We ran r2SCAN+U+rVV10 on monoclinic CsLiFe₂Br₈ [C2/m] and found that its shortest Fe–Br distance is 2.34 Å, its shortest Li–Br distance is 2.67 Å and its shortest Cs–Br distance is 3.59 Å.